Computed values

According to r²SCAN+rVV10, antipolar orthorhombic (Pbca) ZrO2 with Al on 6.25% of the cation sites and H on 3.12% of the anion sites (stress-free, one quasi-random Zr30Al2O62H2 cell) has a mean Bader charge of Al of 2.60 e, a mean Bader charge of Zr of 2.68 e, a mean Bader charge of H of -0.62 e and a mean Bader charge of O of -1.36 e.
According to r²SCAN+rVV10, Pbcn-phase HfO2 with Al and Nb substituting 6.25% and 6.25% of the cations, respectively (clamped to the polar phase's (001) plane at -2% biaxial strain, in its own lowest orientation, one quasi-random Hf28Al2Nb2O64 cell) has a mean Bader charge of Al of 2.60 e, a mean Bader charge of Hf of 2.73 e, a mean Bader charge of Nb of 2.90 e and a mean Bader charge of O of -1.37 e.
At the r²SCAN+rVV10 level, cubic (B1) Al0.75Sc0.25N with 8.33% cation-site Si and 8.33% anion-site C substitution (stress-free, one quasi-random Al32Sc12Si4C4N44 cell) shows a mean Bader charge of Al of 2.52 e, a mean Bader charge of Sc of 1.89 e, a mean Bader charge of Si of 2.98 e, a mean Bader charge of N of -2.35 e and a mean Bader charge of C of -2.93 e.
At the r²SCAN+rVV10 level, zinc-blende Al0.75Sc0.25N co-doped with 2.08% Ca on the cation sublattice and 2.08% O on the anion sublattice (stress-free, one quasi-random Al35Sc12CaN47O cell) shows a mean Bader charge of Al of 2.48 e, a mean Bader charge of Sc of 1.86 e, a mean Bader charge of Ca of 1.42 e, a mean Bader charge of N of -2.32 e and a mean Bader charge of O of -1.65 e.